Computed values

Bi3Pt2Te (P-3, trigonal) | optB88-vdW | electronic DOS in a window of about ±0.4 eV centered on the Fermi energy: 0.471 states/eV per atom
D024 Pt3Ti (P6_3/mmc, hexagonal), Fe substituting for Ti (Fe_Ti) (site 2 of 2), site fraction 1/8 | DFT-PBEsol | electronic DOS in a window of about ±0.4 eV centered on the Fermi energy: 0.586 states/eV per atom | spin polarization near the Fermi level: -17.56 % | total spin magnetic moment of the cell: 4.787 μB | largest on-site spin moment: 3.392 μB
LaSe5Y4 (R-3m, rhombohedral) | HISS | electronic DOS in a window of about ±0.4 eV centered on the Fermi energy: 0.421 states/eV per atom
BaPd5 (P6/mmm, hexagonal), Cd substituting for Pd (Cd_Pd) (6-fold site), site fraction 1/30 | r2SCAN+SOC | electronic DOS in a window of about ±0.4 eV centered on the Fermi energy: 0.799 states/eV per atom
LaPo4Y3 (Pm-3m, cubic), Se substituting for Po (Se_Po) (next to 2 La and 4 Y), site fraction 1/16 | DFT-r2SCAN | electronic DOS in a window of about ±0.4 eV centered on the Fermi energy: 0.658 states/eV per atom
BaAg2Ge2 (I4/mmm), Ga substituting for Ge, 10% Ga | r2SCAN+SOC | electronic DOS in a window of about ±0.4 eV centered on the Fermi energy: 0.369 states/eV per atom
CrAg3S4 (I-42m), neutral Cr vacancy, 32-atom cell | TASK | electronic DOS in a window of about ±0.4 eV centered on the Fermi energy: 0.552 states/eV per atom | spin polarization near the Fermi level: 24.35 % | largest on-site spin moment: 2.121 μB
Y2Pt3CuGe4 (P-4m2) | DFT-r2SCAN | electronic DOS in a window of about ±0.4 eV centered on the Fermi energy: 0.395 states/eV per atom
Al5CoCuNiPt2 (Amm2, orthorhombic) | DFT-r2SCAN | electronic DOS in a window of about ±0.4 eV centered on the Fermi energy: 0.313 states/eV per atom | spin polarization near the Fermi level: -10.44 % | polycrystalline shear modulus in the Voigt-Reuss-Hill approximation: 56.81 GPa | modulus of elasticity (Hill average): 153.6 GPa | largest on-site spin moment: 1.038 μB | ΔE_mix vs. Amm2 Co2Pt2NiAl5 and Amm2 Cu2Pt2NiAl5: 0.081 meV/atom
B2 RuTi (Pm-3m, cubic), Rh substituting for Ti (Rh_Ti), site fraction 1/16 | rev-vdW-DF2 | electronic DOS in a window of about ±0.4 eV centered on the Fermi energy: 0.469 states/eV per atom
Sc2Ti2MoAl3 (F222) | DFT-HSE06 (remark: doubtful: the average over energy may be far from the value at the Fermi level itself, and can even change the other way) | electronic DOS in a window of about ±0.4 eV centered on the Fermi energy: 0.379 states/eV per atom
AuC2Cr4Ga (P-6m2, hexagonal), neutral Ga antisite on the Cr site (Ga_Cr) (site 1 of 2), 32 atoms per supercell | DFT-r2SCAN (remark: doubtful: the cells may be in different spin or electronic states, so their differences needn't come from the stated change) | electronic DOS in a window of about ±0.4 eV centered on the Fermi energy: 0.697 states/eV per atom